Relaxed structures from a DFT study of a Si vacancy near the interface of SiO2 on 4H-SiC(11-20)

They can include metastable forms and reference structures, such as a clean host or a free molecule. Learned potentials proposed many of the starting structures, and made any amorphous part.

A periodic cell (C80H4O57Si105, charge -1, net moment 1 μB), relaxed in r2SCAN:
246
Lattice="10.6618 0 0 0 10.0772 0 0.455 0.5969 26.1351" pbc="T T T"
C 8.088 2.097 0.542
Si 2.788 0.135 0.637
C 2.808 2.061 0.599
C 6.402 9.502 0.636
Si 8.105 0.191 0.736
C 4.535 7.059 0.677
Si 6.328 7.604 0.691
Si 1.002 2.613 0.791
Si 6.314 2.707 0.802
C 0.913 4.508 0.815
Si 4.554 5.17 0.758
Si 9.902 5.328 0.844
C 10.031 7.199 0.764
C 1.07 9.491 0.771
C 6.32 4.577 0.868
Si 1.158 7.645 0.91
Si 0.11 0.147 2.245
Si 5.431 0.133 2.187
Si 3.68 2.65 2.21
Si 9.004 2.71 2.167
C 7.251 7.088 2.247
C 3.657 9.597 2.208
C 8.998 9.632 2.244
C 0.103 2.031 2.277
C 5.445 2.021 2.284
C 3.665 4.533 2.271
C 9.01 4.6 2.329
Si 1.888 5.139 2.332
Si 3.699 7.692 2.272
Si 9.03 7.744 2.268
Si 7.232 5.204 2.373
C 1.963 7.01 2.391
C 8.118 2.062 3.725
C 6.339 9.599 3.743
Si 2.781 0.147 3.764
Si 8.115 0.169 3.781
C 2.777 2.038 3.754
Si 0.992 2.655 3.821
Si 6.341 2.668 3.816
Si 4.557 5.18 3.823
C 4.591 7.08 3.792
C 9.897 7.083 3.811
Si 1.012 7.69 3.85
Si 6.361 7.713 3.793
C 1.011 9.582 3.777
C 0.993 4.534 3.858
C 6.331 4.557 3.89
Si 9.883 5.184 3.904
Si 0.111 0.136 5.327
Si 5.452 0.154 5.311
C 0.11 2.029 5.341
C 5.456 2.066 5.346
Si 3.673 2.667 5.31
Si 8.992 2.674 5.306
C 3.66 4.554 5.348
C 7.236 7.088 5.326
Si 3.667 7.704 5.323
C 3.672 9.595 5.299
C 9.001 9.579 5.306
C 8.996 4.55 5.437
Si 1.864 5.173 5.394
Si 7.253 5.202 5.433
C 1.894 7.067 5.367
Si 9.017 7.681 5.363
C 2.794 2.034 6.835
C 8.085 1.985 6.79
C 4.552 7.087 6.845
C 6.332 9.569 6.845
Si 2.777 10.222 6.842
Si 8.103 10.202 6.833
Si 1.018 2.651 6.88
Si 6.362 2.709 6.891
C 1.007 4.522 6.937
Si 4.561 5.203 6.879
C 9.879 7.022 6.892
Si 0.978 7.673 6.89
Si 6.327 7.683 6.853
C 1.003 9.572 6.855
C 6.382 4.656 7.044
Si 9.826 4.988 7.224
Si 9.071 2.735 8.207
C 0.152 2.005 8.405
C 5.453 2.057 8.384
Si 3.68 2.683 8.367
C 3.688 4.569 8.395
Si 1.921 5.191 8.417
C 6.828 5.353 8.384
C 7.161 6.902 8.382
C 1.912 7.091 8.41
Si 8.994 7.642 8.395
Si 3.676 7.727 8.375
C 3.676 9.611 8.376
C 8.979 9.565 8.37
Si 5.453 10.241 8.368
Si 10.775 10.207 8.39
C 6.402 4.686 9.737
C 8.154 2.133 9.829
Si 9.997 5.319 9.768
C 2.798 2.07 9.897
Si 1.02 2.697 9.931
Si 6.383 2.755 9.854
Si 4.586 5.231 9.896
C 4.576 7.118 9.9
Si 6.354 7.725 9.895
Si 1.042 7.756 9.938
C 1.025 9.633 9.935
C 6.356 9.625 9.893
Si 2.792 10.261 9.908
Si 8.13 10.285 9.873
C 1.075 4.58 9.955
C 9.944 7.185 9.951
C 9.062 4.628 11.326
Si 7.294 5.262 11.339
C 5.48 2.121 11.426
Si 3.691 2.708 11.407
Si 9.023 2.743 11.378
C 3.727 4.586 11.448
C 7.295 7.15 11.419
Si 3.709 7.743 11.421
Si 9.062 7.796 11.446
C 3.693 9.635 11.446
C 9.008 9.679 11.434
Si 5.461 10.29 11.421
C 10.785 2.108 11.496
Si 1.957 5.228 11.464
C 1.944 7.124 11.461
Si 10.789 10.289 11.459
C 2.755 2.067 12.894
C 8.105 2.098 12.936
C 6.408 4.616 12.926
Si 9.966 5.271 12.883
C 4.664 7.072 12.889
Si 6.396 7.779 12.924
Si 6.356 2.734 12.986
Si 1.033 2.757 13.037
C 1.097 4.653 13.029
Si 4.626 5.194 12.969
C 9.963 7.154 12.984
Si 1.083 7.775 12.995
C 1.012 9.652 13
C 6.318 9.673 12.964
Si 2.779 10.265 12.975
Si 8.096 10.28 12.956
Si 3.588 2.627 14.412
Si 8.989 2.772 14.385
C 9.057 4.649 14.408
Si 7.307 5.337 14.419
Si 3.871 7.712 14.385
C 8.997 9.6 14.444
C 5.38 2.078 14.53
C 2.087 7.239 14.522
C 7.274 7.198 14.473
Si 9.031 7.741 14.499
C 3.736 9.556 14.471
Si 10.709 10.251 14.495
C 10.73 2.069 14.565
C 3.746 4.531 14.566
Si 2.004 5.357 14.574
Si 5.466 10.258 14.554
H 8.504 9.974 15.349
H 2.895 2.115 15.61
O 4.772 7.292 15.726
O 6.458 5.023 15.784
O 0.97 5.084 15.805
O 9.708 6.958 15.828
O 3.073 9.509 15.801
O 6.215 9.497 15.817
O 8.441 2.385 15.907
O 5.481 2.717 15.859
Si 10.022 5.347 15.859
Si 6.31 7.849 15.946
Si 1.795 8.439 15.944
O 0.569 9.498 15.854
O 0.329 2.459 15.983
Si 5.011 4.312 15.956
Si 9.659 2.845 16.902
O 9.583 4.467 17.165
O 1.672 7.638 17.337
O 4.41 4.64 17.412
O 6.947 7.508 17.411
O 9.623 2.118 18.314
Si 1.738 7.799 18.936
Si 7.172 8.117 18.907
Si 4.57 4.29 18.971
O 8.613 8.872 18.98
O 3.311 8.054 19.226
O 5.869 9.05 19.16
O 3.966 2.842 19.275
O 6.131 4.292 19.365
O 0.634 8.912 19.358
O 3.748 10.454 19.613
O 1.415 6.465 19.808
Si 9.316 2.133 19.895
O 3.782 5.35 19.879
Si 4.417 9.034 19.864
Si 9.841 9.217 20.002
O 7.205 7.06 20.125
Si 3.305 1.756 20.241
O 7.768 2.437 20.198
O 1.708 1.971 20.255
O 9.715 0.681 20.429
O 10.183 3.226 20.708
Si 6.874 3.685 20.671
Si 2.487 5.707 20.772
Si 0.998 2.982 21.301
O 7.738 4.861 21.343
O 1.784 4.391 21.371
O 9.73 8.435 21.403
O 4.592 8.663 21.427
Si 7.176 6.351 21.581
O 3.719 1.791 21.8
O 5.799 3.249 21.772
O 3.018 6.619 22.007
O 5.655 6.368 22.151
Si 4.406 7.374 22.391
Si 4.992 2.208 22.687
O 8.111 7.007 22.72
O 1.002 2.321 22.787
Si 8.983 8.359 22.829
O 5.89 0.922 23.004
O 7.979 9.579 23.141
Si 7.18 0.657 23.947
O 8.064 2.021 23.949
O 4.396 7.874 23.921
O 10.117 8.264 23.984
O 4.515 2.898 24.051
O 10.023 3.765 24.067
Si 0.845 3.134 24.18
O 2.212 4.02 24.357
O 7.577 4.553 24.472
Si 8.631 3.293 24.782
Si 3.622 3.655 25.15
Si 3.948 8.326 25.4
Si 10.283 8.953 25.434
O 6.461 10.452 25.399
O 7.437 7.393 25.492
O 0.948 9.93 25.545
O 3.856 9.966 25.493
O 9.129 10.092 25.542
O 0.751 2.437 25.642
O 4.309 5.079 25.56
Si 7.753 5.771 25.561
O 9.361 5.613 25.738
O 2.458 7.72 25.719
H 5.999 2.875 25.768
H 1.89 5.513 26.082

A periodic cell (C80H4O57Si105), relaxed in r2SCAN:
246
Lattice="10.6618 0 0 0 10.0772 0 0.455 0.5969 26.1351" pbc="T T T"
Si 2.8 0.158 0.632
C 2.821 2.083 0.602
C 8.101 2.12 0.553
C 6.414 9.524 0.636
Si 8.115 0.215 0.735
C 4.548 7.081 0.673
Si 6.34 7.627 0.686
Si 1.014 2.635 0.786
Si 6.327 2.729 0.804
C 0.927 4.531 0.811
Si 4.568 5.192 0.751
Si 9.918 5.354 0.845
C 10.044 7.223 0.763
C 1.08 9.515 0.768
C 6.334 4.599 0.872
Si 1.171 7.671 0.902
Si 0.119 0.173 2.238
Si 5.442 0.155 2.183
Si 3.693 2.672 2.205
Si 9.016 2.734 2.172
C 7.265 7.111 2.247
C 3.669 9.62 2.208
C 9.008 9.661 2.25
C 5.458 2.043 2.291
C 0.114 2.056 2.279
C 3.683 4.555 2.27
C 9.024 4.624 2.344
Si 1.906 5.164 2.317
Si 3.715 7.715 2.264
Si 9.041 7.772 2.258
Si 7.247 5.227 2.371
C 1.977 7.035 2.387
C 6.351 9.621 3.746
Si 2.793 0.169 3.759
Si 8.121 0.201 3.779
C 2.787 2.06 3.755
C 8.13 2.096 3.752
Si 1.005 2.68 3.812
Si 6.349 2.688 3.821
C 1.01 4.561 3.848
Si 4.58 5.202 3.814
C 4.608 7.101 3.789
C 9.91 7.113 3.808
Si 1.029 7.72 3.839
Si 6.376 7.734 3.787
C 1.02 9.609 3.776
C 6.355 4.577 3.897
Si 9.907 5.215 3.897
Si 0.122 0.167 5.317
Si 5.459 0.164 5.309
C 0.118 2.057 5.339
Si 3.677 2.684 5.307
Si 9.011 2.699 5.329
C 3.685 4.571 5.335
C 7.254 7.104 5.327
Si 3.69 7.726 5.316
Si 9.022 7.731 5.334
C 3.68 9.614 5.301
C 9.005 9.623 5.313
C 5.46 2.073 5.351
Si 1.909 5.201 5.359
Si 7.256 5.216 5.445
C 1.916 7.097 5.359
C 9.028 4.582 5.479
Si 2.787 0.167 6.842
C 8.096 2.048 6.841
C 2.784 2.055 6.838
C 4.564 7.096 6.844
Si 8.104 10.224 6.848
Si 1.012 2.681 6.869
Si 6.339 2.718 6.895
C 1.047 4.559 6.891
Si 4.562 5.211 6.874
C 9.917 7.112 6.86
Si 1.025 7.73 6.876
Si 6.344 7.674 6.856
C 1.009 9.616 6.855
C 6.342 9.576 6.851
C 6.367 4.647 7.044
Si 9.963 5.226 7.068
C 5.442 2.045 8.39
C 10.764 2.062 8.404
Si 8.968 2.637 8.372
Si 3.671 2.679 8.372
C 3.687 4.564 8.387
Si 1.939 5.199 8.403
C 6.845 5.267 8.386
C 7.19 6.843 8.377
C 1.918 7.097 8.398
Si 8.992 7.64 8.387
Si 3.686 7.727 8.374
C 3.672 9.61 8.375
C 8.971 9.563 8.378
Si 5.449 10.229 8.374
Si 10.76 10.222 8.389
C 6.379 4.648 9.737
Si 9.986 5.243 9.728
C 2.779 2.054 9.895
C 8.096 2.056 9.905
Si 1.01 2.688 9.942
Si 6.337 2.721 9.888
C 1.062 4.566 9.926
Si 4.573 5.211 9.897
C 4.573 7.095 9.894
C 9.932 7.122 9.914
Si 1.033 7.739 9.924
Si 6.353 7.678 9.894
C 1.005 9.626 9.924
C 6.34 9.581 9.893
Si 2.782 10.245 9.909
Si 8.102 10.227 9.903
C 9.048 4.586 11.299
Si 7.275 5.221 11.339
C 5.447 2.083 11.441
Si 3.666 2.683 11.417
Si 9.002 2.701 11.416
C 3.704 4.563 11.44
C 1.929 7.106 11.448
C 7.284 7.109 11.418
Si 3.7 7.718 11.42
Si 9.052 7.741 11.438
C 3.675 9.608 11.444
C 9.002 9.628 11.437
Si 5.442 10.252 11.428
C 10.768 2.083 11.496
Si 1.938 5.212 11.456
Si 10.776 10.261 11.464
C 2.735 2.038 12.898
C 6.392 4.58 12.92
Si 9.956 5.237 12.875
C 4.65 7.042 12.885
Si 6.384 7.744 12.927
C 8.086 2.059 12.953
Si 1.018 2.729 13.045
Si 6.336 2.699 12.997
C 1.083 4.625 13.016
Si 4.608 5.165 12.969
C 9.954 7.117 12.971
Si 1.072 7.747 12.995
C 0.997 9.623 12.997
C 6.304 9.638 12.964
Si 2.764 10.237 12.98
Si 8.082 10.238 12.964
Si 3.572 2.598 14.419
Si 8.973 2.738 14.399
C 9.042 4.616 14.393
Si 7.293 5.305 14.416
Si 3.86 7.682 14.387
C 8.987 9.563 14.445
C 5.362 2.046 14.537
C 2.075 7.209 14.518
C 7.262 7.164 14.47
Si 9.02 7.706 14.494
C 3.722 9.525 14.471
Si 10.696 10.221 14.499
C 10.716 2.04 14.569
C 3.733 4.502 14.562
Si 1.994 5.329 14.57
Si 5.452 10.225 14.561
H 8.493 9.931 15.353
H 2.872 2.085 15.613
O 4.764 7.259 15.721
O 0.957 5.045 15.791
O 6.447 4.984 15.777
O 9.704 6.925 15.813
O 3.062 9.475 15.799
O 6.205 9.464 15.814
O 8.429 2.356 15.917
O 5.456 2.685 15.864
Si 10.012 5.315 15.852
O 0.56 9.468 15.852
O 0.317 2.428 15.983
Si 4.996 4.284 15.963
Si 6.302 7.816 15.953
Si 1.782 8.407 15.951
Si 9.651 2.817 16.912
O 9.567 4.441 17.155
O 1.657 7.607 17.34
O 4.399 4.626 17.412
O 6.948 7.477 17.409
O 9.632 2.099 18.323
Si 1.724 7.8 18.94
Si 7.168 8.103 18.905
Si 4.562 4.301 18.98
O 8.606 8.863 18.971
O 5.861 9.033 19.136
O 3.293 8.078 19.214
O 3.951 2.862 19.298
O 0.62 8.918 19.344
O 6.125 4.307 19.366
O 3.778 10.47 19.619
O 1.405 6.476 19.827
Si 9.31 2.127 19.904
O 3.776 5.377 19.87
Si 4.416 9.035 19.855
Si 9.829 9.213 19.998
O 7.202 7.062 20.135
O 7.763 2.448 20.186
Si 3.306 1.758 20.254
O 1.706 1.953 20.267
O 9.691 0.672 20.441
O 10.182 3.218 20.714
Si 6.873 3.696 20.668
Si 2.483 5.712 20.778
Si 0.999 2.977 21.302
O 7.741 4.864 21.348
O 1.789 4.385 21.364
O 9.726 8.424 21.398
O 4.597 8.654 21.415
Si 7.177 6.352 21.591
O 3.715 1.797 21.816
O 5.799 3.257 21.769
O 3.019 6.615 22.018
O 5.658 6.364 22.164
Si 4.41 7.373 22.387
Si 4.996 2.217 22.686
O 8.108 7.014 22.733
O 1.004 2.327 22.795
Si 8.987 8.364 22.827
O 5.9 0.934 23.005
O 7.993 9.591 23.148
Si 7.19 0.67 23.944
O 4.404 7.891 23.916
O 8.075 2.035 23.96
O 10.124 8.276 23.983
O 4.533 2.908 24.059
O 10.035 3.788 24.076
Si 0.855 3.148 24.179
O 2.223 4.034 24.36
O 7.587 4.571 24.479
Si 8.643 3.311 24.78
Si 3.636 3.673 25.144
Si 3.96 8.347 25.39
Si 10.295 8.974 25.425
O 6.472 10.469 25.4
O 7.453 7.414 25.496
O 0.964 9.947 25.542
O 3.867 9.987 25.493
O 9.146 10.114 25.549
O 0.761 2.455 25.646
O 4.323 5.097 25.56
Si 7.765 5.791 25.56
O 2.471 7.739 25.72
H 6.011 2.891 25.774
O 9.371 5.629 25.752
H 1.896 5.534 26.072

A periodic cell (C80H4O57Si105, charge -4), relaxed in r2SCAN:
246
Lattice="10.6618 0 0 0 10.0772 0 0.455 0.5969 26.1351" pbc="T T T"
C 8.098 2.12 0.508
Si 2.802 0.157 0.634
C 2.815 2.081 0.578
C 6.415 9.522 0.614
Si 8.115 0.213 0.722
Si 4.566 5.189 0.724
C 4.551 7.081 0.652
C 10.045 7.224 0.731
Si 6.345 7.626 0.67
Si 1.012 2.64 0.786
Si 6.321 2.73 0.772
C 0.927 4.534 0.766
C 6.33 4.602 0.787
Si 9.912 5.351 0.793
C 1.082 9.517 0.754
Si 1.17 7.671 0.898
Si 0.123 0.173 2.24
Si 5.446 0.154 2.178
C 5.457 2.041 2.241
Si 3.694 2.674 2.202
Si 9.012 2.736 2.161
C 3.679 4.556 2.224
C 7.268 7.108 2.204
Si 9.04 7.771 2.25
C 3.671 9.618 2.188
C 9.012 9.661 2.218
C 0.112 2.057 2.258
C 9.021 4.625 2.254
Si 1.905 5.162 2.301
Si 7.241 5.224 2.308
Si 3.719 7.713 2.27
C 1.98 7.034 2.364
C 2.785 2.062 3.729
C 8.128 2.09 3.712
C 6.356 9.612 3.709
Si 2.797 0.171 3.765
Si 8.122 0.199 3.776
Si 1.006 2.688 3.813
Si 6.343 2.7 3.8
C 1 4.566 3.802
C 6.357 4.582 3.771
Si 4.588 5.195 3.801
Si 9.893 5.213 3.829
C 4.612 7.1 3.768
C 9.91 7.118 3.775
Si 1.028 7.719 3.84
Si 6.383 7.728 3.789
C 1.023 9.611 3.758
Si 0.125 0.172 5.328
Si 5.459 0.181 5.293
C 5.454 2.047 5.291
C 0.127 2.062 5.324
Si 3.697 2.702 5.303
Si 9.008 2.711 5.322
C 3.663 4.584 5.292
C 9.014 4.584 5.326
Si 1.915 5.2 5.342
C 1.918 7.1 5.338
C 7.25 7.105 5.302
Si 3.701 7.719 5.332
Si 9.009 7.725 5.343
C 3.683 9.609 5.283
C 9.01 9.625 5.295
Si 7.216 5.195 5.402
C 6.276 4.533 6.739
Si 2.801 0.172 6.844
C 2.801 2.064 6.828
C 8.124 2.073 6.835
C 1.041 4.585 6.847
C 4.581 7.101 6.838
C 9.914 7.107 6.849
C 1.026 9.612 6.845
C 6.337 9.633 6.805
Si 8.116 0.188 6.859
Si 1.023 2.704 6.88
Si 6.353 2.762 6.868
Si 4.637 5.192 6.866
Si 9.879 5.196 6.918
Si 1.013 7.72 6.877
Si 6.382 7.709 6.898
C 5.462 2.068 8.394
C 10.807 2.052 8.405
Si 3.703 2.7 8.379
Si 9.011 2.767 8.387
C 9.159 4.539 8.393
C 3.691 4.576 8.391
Si 1.922 5.198 8.407
C 1.916 7.103 8.398
C 7.247 7.258 8.373
Si 3.703 7.712 8.377
Si 8.962 7.708 8.386
C 3.686 9.611 8.376
C 9.038 9.636 8.377
Si 5.472 10.259 8.379
Si 10.79 10.261 8.392
C 2.793 2.059 9.911
C 8.119 2.069 9.925
Si 1.018 2.706 9.937
Si 6.349 2.758 9.932
Si 4.644 5.188 9.92
Si 9.883 5.194 9.871
C 4.587 7.095 9.902
C 9.92 7.104 9.921
Si 1.015 7.721 9.925
Si 6.389 7.701 9.857
C 1.018 9.616 9.936
C 6.332 9.631 9.941
Si 2.793 10.245 9.912
Si 8.112 10.26 9.899
C 1.044 4.587 9.97
C 6.284 4.53 10.074
Si 3.678 2.693 11.434
Si 8.992 2.705 11.438
Si 7.233 5.192 11.407
C 7.277 7.101 11.447
Si 3.706 7.704 11.408
Si 9.035 7.725 11.432
C 5.431 2.048 11.51
C 10.769 2.081 11.515
C 3.671 4.569 11.485
C 9.031 4.579 11.464
Si 1.93 5.204 11.48
C 1.925 7.103 11.469
C 3.673 9.595 11.462
C 9.004 9.62 11.453
Si 5.439 10.26 11.452
Si 10.774 10.26 11.459
C 2.726 2.034 12.927
C 4.649 7.033 12.904
Si 6.388 7.731 12.929
C 8.076 2.046 13.002
Si 1.009 2.728 13.049
Si 6.319 2.697 13.028
Si 4.606 5.151 12.986
Si 9.93 5.227 12.954
C 9.947 7.111 13.011
Si 1.062 7.741 12.993
C 0.994 9.619 13.018
C 6.305 9.62 13
Si 2.763 10.233 12.976
Si 8.079 10.226 12.969
C 1.062 4.623 13.071
C 6.381 4.572 13.08
Si 3.562 2.597 14.435
Si 8.96 2.733 14.431
Si 3.856 7.677 14.382
C 9.03 4.612 14.5
Si 7.27 5.295 14.516
C 2.07 7.207 14.536
C 7.257 7.16 14.514
Si 9.014 7.702 14.514
C 3.722 9.519 14.479
C 8.982 9.557 14.468
Si 10.689 10.216 14.501
C 5.348 2.04 14.574
C 10.705 2.035 14.588
C 3.716 4.503 14.604
Si 1.981 5.321 14.591
Si 5.449 10.223 14.566
H 8.484 9.937 15.367
H 2.88 2.095 15.648
O 4.744 7.272 15.751
O 3.052 9.487 15.815
O 5.487 2.711 15.892
O 6.432 5.044 15.926
O 0.962 5.074 15.854
Si 10.012 5.322 15.905
O 9.691 6.932 15.872
Si 6.285 7.824 15.948
Si 1.779 8.416 15.929
O 0.552 9.475 15.878
O 6.184 9.473 15.856
O 8.442 2.346 15.98
O 0.336 2.43 16.011
Si 4.989 4.297 15.969
Si 9.68 2.823 16.927
O 9.61 4.438 17.239
O 1.662 7.63 17.348
O 4.344 4.609 17.432
O 6.914 7.508 17.443
O 9.668 2.085 18.347
Si 1.735 7.796 18.93
Si 7.154 8.141 18.906
Si 4.559 4.268 18.97
O 8.604 8.887 18.99
O 3.318 8.014 19.236
O 5.859 9.093 19.178
O 4.045 2.786 19.293
O 6.121 4.33 19.367
O 0.642 8.922 19.372
O 3.66 10.414 19.632
O 1.401 6.475 19.826
Si 9.315 2.125 19.907
O 3.739 5.282 19.909
Si 4.401 9.025 19.862
Si 9.84 9.218 20.006
O 7.184 7.099 20.143
Si 3.307 1.748 20.248
O 1.722 2.033 20.248
O 7.763 2.455 20.18
O 9.699 0.674 20.467
O 10.165 3.216 20.741
Si 6.871 3.705 20.657
Si 2.463 5.709 20.79
Si 0.987 2.995 21.322
O 7.738 4.88 21.326
O 1.725 4.426 21.418
O 9.736 8.412 21.393
O 4.592 8.66 21.425
Si 7.171 6.366 21.585
O 3.731 1.775 21.802
O 5.797 3.263 21.756
O 3.018 6.626 22.01
O 5.651 6.367 22.157
Si 4.407 7.38 22.399
Si 5.006 2.215 22.682
O 8.11 7.019 22.719
O 1.017 2.3 22.788
Si 8.992 8.369 22.826
O 5.922 0.939 22.975
O 7.994 9.598 23.103
Si 7.21 0.677 23.934
O 8.089 2.044 23.907
O 4.402 7.9 23.912
O 4.522 2.907 24.034
O 10.045 3.772 24.03
O 10.134 8.294 23.965
Si 0.862 3.138 24.176
O 2.231 4.02 24.317
O 7.609 4.576 24.407
Si 8.648 3.314 24.763
Si 3.633 3.668 25.145
O 7.447 7.426 25.445
Si 3.962 8.355 25.403
Si 10.295 8.984 25.426
O 6.478 10.475 25.367
O 4.313 5.103 25.513
Si 7.765 5.799 25.507
O 0.954 9.967 25.521
O 3.868 9.996 25.472
O 9.132 10.118 25.507
O 0.76 2.457 25.632
H 6.025 2.9 25.722
O 9.379 5.656 25.666
O 2.465 7.755 25.691
H 1.912 5.528 26.035

A periodic cell (C80H4O57Si105, charge -3, net moment 1 μB), relaxed in r2SCAN:
246
Lattice="10.6618 0 0 0 10.0772 0 0.455 0.5969 26.1351" pbc="T T T"
C 8.097 2.12 0.509
Si 2.801 0.158 0.63
C 2.815 2.082 0.579
C 6.413 9.523 0.611
Si 8.114 0.215 0.717
Si 4.565 5.191 0.721
C 4.549 7.082 0.653
C 10.045 7.226 0.731
Si 6.343 7.627 0.665
Si 1.012 2.64 0.78
Si 6.32 2.731 0.768
C 0.927 4.535 0.767
C 6.33 4.603 0.788
Si 9.912 5.354 0.786
C 1.081 9.518 0.754
Si 1.17 7.672 0.894
Si 0.121 0.175 2.234
Si 5.445 0.155 2.172
C 5.457 2.042 2.243
Si 3.693 2.674 2.196
Si 9.012 2.737 2.152
C 3.678 4.556 2.226
C 7.267 7.11 2.205
Si 9.039 7.774 2.242
C 3.67 9.619 2.189
C 9.01 9.663 2.218
C 0.111 2.059 2.258
C 9.019 4.626 2.252
Si 1.905 5.164 2.295
Si 7.239 5.226 2.302
Si 3.718 7.714 2.264
C 1.979 7.036 2.365
C 2.785 2.063 3.731
C 8.127 2.093 3.713
C 6.355 9.613 3.71
Si 2.797 0.172 3.761
Si 8.12 0.2 3.769
Si 1.007 2.688 3.806
Si 6.34 2.698 3.795
C 1.001 4.568 3.804
C 6.353 4.582 3.772
Si 4.583 5.196 3.796
Si 9.894 5.216 3.814
C 4.61 7.101 3.769
C 9.91 7.12 3.774
Si 1.03 7.722 3.834
Si 6.381 7.729 3.782
C 1.022 9.613 3.759
Si 0.126 0.174 5.321
Si 5.46 0.176 5.29
C 5.453 2.045 5.293
C 0.125 2.064 5.323
Si 3.694 2.699 5.299
Si 9.007 2.708 5.311
C 3.665 4.583 5.301
C 9.012 4.587 5.319
Si 1.915 5.206 5.339
C 1.92 7.104 5.341
C 7.251 7.104 5.299
Si 3.706 7.719 5.329
Si 9.008 7.733 5.329
C 3.683 9.609 5.285
C 9.01 9.629 5.294
Si 7.211 5.196 5.386
C 6.296 4.531 6.749
Si 2.803 0.173 6.842
C 2.797 2.067 6.83
C 8.12 2.07 6.831
C 4.588 7.099 6.84
C 9.916 7.119 6.846
C 1.024 9.62 6.847
C 6.339 9.627 6.81
Si 8.114 0.181 6.852
Si 1.021 2.702 6.871
Si 6.345 2.754 6.862
C 1.028 4.587 6.859
Si 4.644 5.191 6.866
Si 9.89 5.229 6.862
Si 1.022 7.729 6.874
Si 6.389 7.704 6.892
C 5.461 2.066 8.395
C 10.798 2.071 8.406
Si 3.7 2.699 8.378
Si 8.99 2.703 8.386
C 9.202 4.524 8.394
C 3.693 4.576 8.391
Si 1.928 5.208 8.407
C 1.919 7.108 8.399
C 7.27 7.24 8.374
Si 3.71 7.714 8.376
Si 8.974 7.725 8.386
C 3.686 9.612 8.376
C 9.038 9.643 8.378
Si 5.471 10.256 8.379
Si 10.79 10.263 8.392
C 2.789 2.061 9.909
C 8.114 2.066 9.929
Si 1.017 2.704 9.945
Si 6.342 2.75 9.938
Si 4.652 5.187 9.918
Si 9.896 5.226 9.928
C 4.595 7.093 9.9
C 9.923 7.115 9.925
Si 1.024 7.73 9.928
Si 6.397 7.696 9.863
C 1.016 9.625 9.935
C 6.334 9.625 9.937
Si 2.796 10.246 9.913
Si 8.11 10.252 9.907
C 1.034 4.588 9.959
C 6.306 4.528 10.064
Si 3.677 2.691 11.436
Si 8.993 2.702 11.448
Si 7.229 5.192 11.423
Si 3.711 7.705 11.411
Si 9.034 7.732 11.447
C 5.432 2.046 11.507
C 10.768 2.084 11.516
C 3.675 4.568 11.476
C 9.03 4.582 11.472
Si 1.931 5.21 11.483
C 1.927 7.106 11.467
C 7.279 7.101 11.451
C 3.673 9.596 11.461
C 9.004 9.623 11.456
Si 5.44 10.256 11.454
Si 10.775 10.262 11.466
C 2.727 2.036 12.926
C 4.649 7.034 12.905
Si 6.387 7.732 12.937
C 8.077 2.049 13.001
Si 6.317 2.697 13.032
Si 4.603 5.153 12.992
Si 9.934 5.231 12.969
C 9.948 7.115 13.014
Si 1.066 7.744 13.001
C 0.994 9.622 13.017
C 6.305 9.622 13
Si 2.764 10.233 12.98
Si 8.078 10.228 12.976
Si 1.012 2.729 13.057
C 1.065 4.625 13.069
C 6.38 4.572 13.076
Si 3.562 2.597 14.439
Si 8.961 2.734 14.437
Si 3.856 7.678 14.387
C 9.03 4.614 14.502
Si 7.27 5.298 14.52
C 2.07 7.208 14.537
C 7.257 7.161 14.515
Si 9.014 7.704 14.523
C 3.721 9.52 14.48
C 8.982 9.559 14.472
Si 10.69 10.218 14.507
C 5.349 2.04 14.575
C 10.707 2.037 14.59
C 3.716 4.503 14.603
Si 1.983 5.324 14.598
Si 5.448 10.224 14.571
H 8.486 9.94 15.371
H 2.877 2.092 15.647
O 4.745 7.27 15.749
O 3.053 9.487 15.814
O 5.485 2.709 15.89
O 6.431 5.039 15.921
O 0.961 5.071 15.851
Si 10.012 5.321 15.914
O 9.693 6.932 15.873
Si 1.78 8.415 15.939
O 0.553 9.473 15.877
O 6.186 9.472 15.854
O 8.441 2.346 15.978
O 0.334 2.431 16.01
Si 4.988 4.296 15.979
Si 6.285 7.823 15.958
Si 9.678 2.819 16.934
O 9.607 4.435 17.239
O 1.661 7.624 17.349
O 4.341 4.61 17.433
O 6.917 7.503 17.443
O 9.665 2.078 18.348
Si 1.734 7.793 18.936
Si 7.155 8.139 18.91
Si 4.555 4.267 18.975
O 8.604 8.885 18.986
O 3.317 8.012 19.233
O 5.857 9.089 19.17
O 4.038 2.784 19.287
O 6.119 4.328 19.365
O 0.639 8.921 19.368
O 3.661 10.412 19.632
O 1.398 6.472 19.829
Si 9.311 2.12 19.911
O 3.736 5.282 19.911
Si 4.4 9.023 19.861
Si 9.838 9.215 20.004
O 7.183 7.099 20.148
Si 3.303 1.746 20.246
O 1.717 2.029 20.246
O 7.759 2.452 20.177
O 9.696 0.67 20.469
O 10.162 3.213 20.741
Si 6.87 3.703 20.655
Si 2.46 5.706 20.794
Si 0.984 2.991 21.32
O 7.739 4.878 21.324
O 1.722 4.422 21.421
O 9.731 8.405 21.39
O 4.595 8.656 21.422
Si 7.171 6.362 21.587
O 3.727 1.779 21.8
O 5.797 3.263 21.757
O 3.017 6.623 22.013
O 5.652 6.362 22.161
Si 4.407 7.375 22.396
Si 5.003 2.214 22.677
O 8.11 7.013 22.725
O 1.014 2.297 22.788
Si 8.99 8.364 22.823
O 5.916 0.936 22.974
O 7.992 9.594 23.107
Si 7.204 0.674 23.928
O 8.085 2.04 23.91
O 4.403 7.899 23.912
O 4.524 2.903 24.036
O 10.043 3.772 24.033
O 10.134 8.292 23.963
Si 0.859 3.135 24.172
O 2.228 4.019 24.322
O 7.604 4.573 24.409
Si 8.645 3.312 24.756
Si 3.633 3.667 25.138
O 7.445 7.426 25.446
Si 3.961 8.355 25.397
Si 10.296 8.984 25.419
O 6.476 10.475 25.367
O 4.312 5.101 25.516
Si 7.763 5.8 25.501
O 0.957 9.966 25.521
O 3.867 9.996 25.473
O 9.135 10.119 25.509
O 0.757 2.456 25.633
H 6.021 2.895 25.723
O 9.377 5.657 25.665
O 2.466 7.753 25.693
H 1.912 5.529 26.036
